DFT results

Q: What does r²SCAN+rVV10 give for an F atom (bonded to C, and to Ru of the surface) of intact adsorbed CH2F2 on (2×2)-O/Ru(0001) (0.25 ML, hcp hollow) (coverage = 0.99/nm2)?
A: The bonded F–C distance is 1.41 Å, the bond length between adsorbate F and surface Ru is 2.38 Å and the perpendicular height above the outermost heavy atom of the adsorbate-free substrate is 1.2 Å.

Q: What does r²SCAN+rVV10 give for an F atom (bonded to C; one of 2 alike) of intact adsorbed CF3 on bare TiN(100) (coverage 0.86 per nm²)?
A: The bonded F–C distance is 1.35 Å and the perpendicular height above the outermost heavy atom of the adsorbate-free substrate is 2.9 Å.

Q: What does r²SCAN+rVV10 give for an F atom (bonded to C, and to Si of the surface) of intact adsorbed hexafluorobutadiene on bare β-Si3N4(0001) (coverage 0.67 per nm²) (remark: the surface is metastable, as it has a lower form; at best metastable, as a reacted form is lower)?
A: The bonded F–C distance is 1.45 Å, the bond length between adsorbate F and surface Si is 1.83 Å and the perpendicular height above the outermost heavy atom of the adsorbate-free substrate is 1.2 Å.

Q: What does RPBE at r²SCAN's lattice give for Be on Si's site next to interstitial F in 4H-SiC (space group P63mc) (4H polytype, charge -1, C1 symmetry)?
A: The d(F–C) at the defect is 1.459 Å and the d(Be–F) at the defect is 1.559 Å.